Simulation summary

Task: estimate the SevenNet-0 (machine-learned potential) result for Mg₂Hg₂SeTe₃ (Pm, #6) (remark: without LO-TO splitting).
Answer: highest zone-center phonon 255 cm⁻¹